DFT results

When Ag substituting for In in Nb3In in Pm-3n (1 in 8) is calculated with hybrid DFT (HSE06), the density of electronic states g(E) within roughly 0.4 eV on either side of the Fermi level is 0.974 states/eV per atom.

We ran DFT-LDA on G-phase Ti6Co7Al16 and found that its density of electronic states g(E) within roughly 0.4 eV on either side of the Fermi level is 0.761 states/eV per atom.

When a gold dopant on a palladium site (site 2 of 2) in orthorhombic Ca1 In6 Pd6 in Immm, #71 (8.33% Au) is calculated with DFT (r2SCAN), the density of electronic states g(E) within roughly 0.4 eV on either side of the Fermi level is 0.446 states/eV per atom.

When cubic Mg1 Nb1 Ni1 Ru1 in F-43m, #216 is calculated with revTPSS, the density of electronic states g(E) within roughly 0.4 eV on either side of the Fermi level is 0.770 states/eV per atom.